First-principles data

When La2Pt3Ag3 (space group Amm2) (on the lattice of La2Pt3Hg3) is calculated with PBEsol, the average DOS within approximately ±0.2 eV of the Fermi level is 0.505 states/eV per atom. We ran PBEsol+U on GdNiO<sub>2</sub> (space group P4/mmm, tetragonal) and found that its average DOS within approximately ±0.2 eV of the Fermi level is 0.313 states/eV per atom, its average Fermi velocity is 5.014 10⁵ m/s, its spin polarisation near the Fermi level is 1.69 % and its largest atomic spin magnetic moment is 6.874 Bohr magnetons. When YPt3B2 (space group P6/mmm) (on the lattice of YRu3B2) is calculated with AM05, the average DOS within approximately ±0.2 eV of the Fermi level is 0.609 states/eV per atom. When Au<sub>3</sub>HfRhTi (space group P4mm, tetragonal) is calculated with BLYP, the average DOS within approximately ±0.2 eV of the Fermi level is 0.826 states/eV per atom.